{"formula": "PdCuSn", "sg": "I4mm", "xc": "DFT-r2SCAN", "real part of the dielectric constant at a wavelength of 633 nm": -10, "ε″(633 nm)": 9.6}